Computed values

TlAlPAs (Cm) by vdW-DF2 (remark: doubtful: it includes the strain energy of another functional's geometry) -> formation energy -0.2 eV per atom
ZnMg2S2Se (C2) by PET-OMAD-S (machine-learned potential) (remark: without LO-TO splitting) -> highest zone-center phonon frequency 360 cm⁻¹
monoclinic Al3GaSe6 (Cm, no. 8), +3% biaxial strain in the (001) plane by PBEsol (remark: doubtful) -> mean electron effective mass 0.42 electron masses
monoclinic Zr2NbVO8F2 (Cm, no. 8) by PET-OMAD-S (machine-learned potential) -> volume 14 Å³ per atom
HfMnIrRh (F-43m) by r²SCAN -> elastic constant C12 175.2 GPa, elastic constant C44 109.9 GPa, largest spin moment on one atom 4.075 μB, Poisson's ratio (Hill average) 0.335, longitudinal speed of sound in a polycrystal 4.684 km/s, transverse speed of sound in a polycrystal 2.335 km/s
triclinic Pt6Cu8SnPb (P-1, no. 2), -1.5% biaxial strain in the (001) plane by r²SCAN -> volume 14 Å³ per atom
tetragonal ErZrBi (P4/nmm, no. 129) by r²SCAN -> volume 27 Å³ per atom
Cr4GaTe4Se4 (F-43m) by SevenNet-0 (machine-learned potential) -> volume 26 Å³ per atom
TiPdGe (P-62m), +1.6% uniaxial strain along [0001] by r²SCAN+SOC -> calculated band gap 0.0 eV
hexagonal Zr6GeSb2 (P-62c, no. 190) by r²SCAN-L -> calculated band gap 0.0 eV
cubic NbMoRuCo (F-43m, no. 216) by LDA -> net magnetic moment 0.1 μB per atom
LaPd4Al3 (C2/m) by r²SCAN -> volume 18 Å³ per atom